First-principles data

DFT (PBEsol) predicts that the (11-20) trigonal Ta2WMoC4 surface (P3m1) (film 5.9 angstroms in thickness) has a WF of 4.29 eV.